Simulation summary

[r²SCAN] tetragonal Hf2ZrNb [#123]: width of hyperbolic range = 0.00 eV, mean interband ε2 from 800 to 2500 nm = 44
[r²SCAN] tetragonal SrCa4Zn5 [#123]: width of hyperbolic range = 0.00 eV, mean interband ε2 from 800 to 2500 nm = 16
[r2SCAN+rVV10] tetragonal Sr2Rh3AuBi4 [#115]: width of hyperbolic range = 0.00 eV, mean interband ε2 from 800 to 2500 nm = 32
[r²SCAN] rhombohedral ScNiRu2Ga4 [#166]: width of hyperbolic range = 0.00 eV, mean interband ε2 from 800 to 2500 nm = 39
[r²SCAN] monoclinic Ca4InSi [#15]: width of hyperbolic range = 0.09 eV, mean interband ε2 from 800 to 2500 nm = 30
[r²SCAN] orthorhombic Y2SnGe2 [#65]: width of hyperbolic range = 0.00 eV, mean interband ε2 from 800 to 2500 nm = 32
[r2SCAN+rVV10] orthorhombic Ca2GaBi2 [#36]: width of hyperbolic range = 0.55 eV, mean interband ε2 from 800 to 2500 nm = 5.7
[r²SCAN] tetragonal V2RhPd [#123]: width of hyperbolic range = 0.00 eV, mean interband ε2 from 800 to 2500 nm = 41